| crystal | system | method | remark | Bader charge of the reacting Pt atom at the transition state [e] | Bader charge of the reacting C atom at the transition state [e] | Bader charge of the reacting H atom at the transition state [e] |
|---|---|---|---|---|---|---|
| bare Pt(111) surface | reaction RuCpEt(CO)2 → C9H9O2Ru* + H* (by C-H scission; RuCpEt(CO)2 = dicarbonyl(cyclopentadienyl)(ethyl)ruthenium), cell footprint 1.07 nm² | r²SCAN+rVV10 | its electronic state is in doubt | 0.04 | -0.16 | 0.08 |